| Formula | Space group | Case | Theory | Remark | Result |
|---|---|---|---|---|---|
| Sn2Ge5Se3Te4 | Cm, No. 8 | +2% (100) biaxial strain | evGW@r2SCAN | - | calculated band gap 0.20 eV |
| B2Br3I3 | P-6, No. 174 | external pressure of 1 GPa | SevenNet-l3i5+D3(BJ) (machine-learned potential) | - | volume 31.4 Å³ per atom |
| MgAl2Nb6C3 | Cm, No. 8 | ordering with Cm symmetry, 67% of pairs unlike | r2SCAN+D3(BJ) | - | calculated band gap 0.00 eV |
| wurtzite manganese sulfide | - | external pressure of 1 GPa | PBEsol+DMFT | not the ground state | largest lasting moment of a d shell in the paramagnet 4.428 μB; largest instantaneous moment of a d shell 4.480 μB |
| Zr4MoN4 | I4/m, No. 87 | - | PBEsol | - | reflectance at 589 nm 54.47 %; refractive index at 589 nm 3.083; extinction coefficient at 589 nm 3.227; refractive index at 193 nm 2.311; extinction coefficient at 193 nm 1.823 |
| C5FeO5 | C2/c, No. 15 | external pressure of 4.5 GPa | rVV10 | - | calculated smallest direct gap 3.238 eV |
| InAl7P2As6 | Pm, No. 6 | - | PBEsol | - | formation energy -0.43 eV per atom |
| W3MoO12 | Cm, No. 8 | - | LDA | doubtful | electron effective mass 0.32 electron masses |